Task: estimate the HISS result for Ba2Pd4SbS7 in P1 (far pair) (remark: doubtful).
Answer: net spin magnetization integrated over the cell 0.000 Bohr magnetons

Task: estimate the rVV10 result for a neutral interstitial O atom (O(i)) in TiMo3S7Te in P3m1 (36-site supercell).
Answer: net spin magnetization integrated over the cell 0.000 Bohr magnetons and largest on-site spin moment 0.000 Bohr magnetons

Q: What does DFT (PBEsol) give for a neutral S monovacancy (V(S)) (6-fold site) in LaScNiS3 in P2_1/m (24-site supercell) (remark: doubtful)?
A: The net spin magnetization integrated over the cell is 0.338 Bohr magnetons and the largest on-site spin moment is 0.074 Bohr magnetons.

Task: estimate the r2SCAN+D3(BJ)-ATM result for neutral interstitial Na (Na(i)) in Na2TiF6 in P-31m (27-site supercell).
Answer: net spin magnetization integrated over the cell 1 Bohr magnetons and largest on-site spin moment 0.268 Bohr magnetons